compound, symmetry, system, theory, result
ordered Sc₂In₀.₅Al₀.₅, -, "(11-20) slab, about 7 Å thick, with germanium in place of the outermost aluminum", hybrid DFT (HSE06), calculated energy band gap 0.00 eV
WPt2Ni2, C2/m, -, DFT (PBEsol), volume per atom 13.2 Å³/atom